Calculated properties

AgHg2InSe4 (Cm) by HSE06 (remark: k-mesh untested) → κph(300 K) along a from HSE06 Boltzmann transport calculations 0.39 W m-1 K-1, HSE06 phonon thermal conductivity in the b direction at 300 K from Boltzmann transport theory 0.55 W m-1 K-1, c-axis κl at T = 300 K obtained by solving the BTE at the HSE06 level 0.39 W m-1 K-1, orientation-averaged phonon thermal conductivity at 300 K excluding phonon-isotope scattering (BTE with the HSE06 hybrid functional) 0.45 W m-1 K-1, phonon thermal conductivity in the direction of highest conductivity at 300 K from HSE06 Boltzmann transport calculations 0.55 W m-1 K-1
Ba₃Al₃Si₂ (Cmcm) by r²SCAN, from the optical spectrum → intraband plasma energy ħω_p 2.03 eV
Cu₂CoTeO₆ (Ibca) by r²SCAN+U+rVV10 → elastic shear modulus 67 GPa, modulus of elasticity 177 GPa
Ag2GaAlSe4 (I-4) by DD-RSH-CAM with spin-orbit coupling → theoretical energy gap 2.31 eV
NiIrSi (Pnma) by LDA → E_form -0.58 eV atom⁻¹
BiSb₃Te₆ (R3m) by Boltzmann equation in r²SCAN+rVV10 (remark: relaxed again to a volume 8% larger than its try's) → r2SCAN BTE coherent share of κ_lat at 300 K 15.48 %, r2SCAN BTE mode-averaged phonon linewidth normalized by frequency at 300 K 3.28 %, average lattice thermal conductivity at 300 K from the Boltzmann transport equation with r2SCAN 1.25 W m-1 K-1 [expt.: Bi0.5Sb1.5Te3 (alloy, R-3m): thermal conductivity 1.3 W/(m K) (total, p-type bulk ingot)]
YPdZn (P6̄2m) by anisotropic Eliashberg theory in r²SCAN → Tc within anisotropic Migdal-Eliashberg theory at the r2SCAN level 2.8 K
Sc₃GaO (Pm3̄m) by r²SCAN → magnetic moment per atom 0.00 μ_B/atom
TiMn₂B₄ (Immm) by r²SCAN → largest atom-resolved magnetic moment 2.36 μB, saturation magnetisation μ_0M_s 0.90 T, absolute value of the spin polarization at EF 2 %, energy change from FM to the most stable non-FM ordering 25 meV per magnetic atom
Mn₈Co(100) surface (I4/mmm) by r²SCAN → WF 3.63 eV
RbCd₄P₃(101̄4) surface (R3̄m) by r²SCAN+rVV10 → ionization energy 3.76 eV
L21 MgNi₂Sn by r²SCAN → mean interband contribution to Im ε between 800 and 2500 nm 4.6, ⟨σ_abs⟩/V over the 700–1350 nm band for a small sphere in H₂O 11.3 μm² per μm³, ⟨σ_abs⟩/V over the 400–700 nm band for a small sphere in H₂O 17.9 μm² per μm³
AgCd2GaS4 (Pmn21) by r²SCAN, of the electrons alone, at long wavelengths → birefringence Δn 0.033, refractive index 2.388
ErPtGe (Pnma) by anisotropic Eliashberg theory in r²SCAN → Tc within anisotropic Migdal-Eliashberg theory at the r2SCAN level 1.0 K
TaW₇ (P4/mmm) by r²SCAN → ratio of the second-largest to the largest principal plasma energy 1, integrated solar absorptance A_sol of an optically flat surface 38 %, visible light transmittance of a film 200 nm thick 0.00 %, LSPR quality factor −ε′/ε″ (λ = 555 nm) 0.00, 555 nm reflectivity 54 %, polarization contrast in reflectance at 555 nm 1 points
Hf2ZrC2 (C2/m), (10-1) surface by r²SCAN → WF 3.52 eV
LaPtIn₄ (Cmcm) by r²SCAN → E_form -0.70 eV atom⁻¹
elpasolite Rb₂KGaF₆ (Fm3̄m) by r²SCAN with independent particles and HSE06's gap → Abbe number (νd) 107.3, polarization anisotropy of the absorption onset 0.00 eV, electronic contribution to the relative permittivity at the independent-particle level 2.04, photovoltaic efficiency limit for an absorber thickness of 500 nm 0.0 %, absorption coefficient at 589 nm 0.00 per μm
AsSe2 (P21) by rev-vdW-DF2 → theoretical density 5.22 g/cm³, energy above the lowest-energy combination of other phases 37 meV per atom
Ni₃C (nickel carbide) (R3̄c) by PBEsol → theoretical density 8.24 g/cm³, energy above the lowest-energy combination of other phases 15 meV per atom, total DOS at the Fermi energy 0.71 per eV per atom [expt.: Ni3C (trigonal, R-3c): density 7.957 g/cm³]
Mg₂SnSiN₄ (Pmn2₁) by HSE06 with spin-orbit coupling, on the junction's k-mesh → theoretical bandgap of the junction crystal including SOC 3.06 eV
Mn₂Pd₅Sn(011) surface (Pbam) by r²SCAN+rVV10 → specific surface energy 1.92 J m⁻²
CuMg₂GaSe₄ (I4̄), temperature: 300, grain: 20 by r²SCAN → maximum directional lattice thermal conductivity at 300 K from the Boltzmann transport equation with r2SCAN 6.50 W m-1 K-1, directionally averaged lattice thermal conductivity κl at 300 K for a monoisotopic composition (Peierls–Boltzmann equation, r2SCAN) 6.60 W m-1 K-1, four-phonon contribution to the total scattering rate of heat-carrying phonons at 300 K (BTE, r2SCAN) 16.0 %, mean free path above which phonons carry half of the heat at 300 K (Boltzmann transport, r²SCAN) 125.5 nm, κL along a at 300 K (BTE, r2SCAN) 6.50 W m-1 K-1, κ_lat,b (300 K, BTE, r2SCAN) 6.50 W m-1 K-1
GdZnGa₃ (Pm3̄m) by r²SCAN+rVV10 (remark: the magnetic order is undecided) → magnetic moment per atom 0.47 μ_B/atom